DFT results

LAK on r²SCAN geometries gives an O atom (bonded to 2 In and 1 Ga; 3.91 Å from the defect) at interstitial H (charge +1; as a hydroxyl; nearest metals Ga at 2.4 Å, Ga at 2.7 Å, Ga at 2.7 Å, Ga at 3.4 Å and In at 3.5 Å) in amorphous In-Ga-Zn oxide (In:Ga:Zn = 2:3:1) (remark: such values missed their lab check; a learned potential made the glass) a ¹⁷O C_Q of 4.07 MHz. r²SCAN predicts that F on C's site next to Ti on Si's site in 4H-SiC [P63mc] (in its lowest form at each charge) (remark: not checked against measurements) has an E(3+/1+) - E_VBM of 0.64 eV, a pressure coefficient of the (+3/+1) transition level relative to the valence band maximum of -2 meV/GPa and a pressure coefficient of the depth of the (+3/+1) charge transition level below the conduction band edge of 5 meV/GPa. r²SCAN+rVV10 predicts that the etch step (*N)2(*NH)SiF + HF(g) → (*N)(*NH)SiF2 + *NH (HF breaking the Si-N back bond (to *N)) on β-Si3N4 (0001) slab with 6.0 surface NH2 and 6.0 surface NH per square nanometer (A = 1.50 nm² per surface cell) (remark: not checked against measurements) has a pre-reaction adsorption energy, negative for a bound state of -0.82 eV, a ΔE_rxn (separated reactants → product) of 0.01 eV and a reaction energy relative to the separated reactants, at the most favorable site found of -0.27 eV. r²SCAN predicts that an Al atom inserted into amorphous La2Hf2O7 (q = +1, midgap Fermi level, mean over the most stable site in each supercell) (remark: not checked against measurements; a learned potential made the glass; charge or spin leaves the guest in some cells) has an E_sol vs. bulk Al of -0.49 eV and a formation energy with μ_Al set to the energy of an isolated Al atom of -4.08 eV.